silicon atom hopping along the O-Si⁴⁺-O linkage in model E of the amorphous SiO2 network (around site 32, Si-O-Si bond angles of 120° and 133°) at a strain of +1.5%
functional: HSE06
energy change in the hop: 0.400 eV
migration barrier: 2.02 eV